We ran DFT (PBEsol) on a P(C) center in titanium niobium carbide TiNb2C2 in C2/c (site fraction 1/12) and found that its electronic density of states near the Fermi level (within about 0.4 eV) is 0.528 states/eV per atom. We ran DFT (PBEsol) on the potassium thallium indium chloride K4TlInCl6 in C2/m and found that its average high-frequency dielectric constant is 3.163 and its orientationally averaged refractive index in the long-wavelength limit is 1.779. When the indium gallium scandium nitride In4GaScN6 in Pmm2 is calculated with r2SCAN meta-GGA, the me* is 0.14 m0. We ran optB86b-vdW on the sodium nickel lead oxide Na2NiPbO4 in P2/m and found that its largest atomic spin magnetic moment is 1.527 μ_B. When a Vac(La)[0] center in La3CoAl3Sn2 intermetallic in P31m (27-atom supercell) is calculated with DFT (PBEsol), the electronic density of states near the Fermi level (within about 0.4 eV) is 0.582 states/eV per atom. When a (100) slab of gold indium silicide Au4InSi in P-1 (13.4-Å-thick slab) is calculated with HSE06 hybrid DFT (remark: doubtful: the cells may differ in a second way, such as a distortion that only some of them made, so their differences needn't come from the stated change), the vacuum work function is 4.47 eV. We ran r2SCAN meta-GGA on a (100) slab of PtGeTe in Pca21 (12.5-Å-thick slab) and found that its mean nearest-neighbour distance is 2.513 angstrom, its z_max − z_min of the slab's atomic positions is 11.19 angstrom and its min. internuclear distance is 2.346 angstrom. We ran EV93 on a (11-20) slab of AuCu3Sn2Bi2 intermetallic in P3m1 (8.6-Å-thick slab) and found that its electronic density of states near the Fermi level (within about 0.2 eV) is 0.443 states/eV per atom.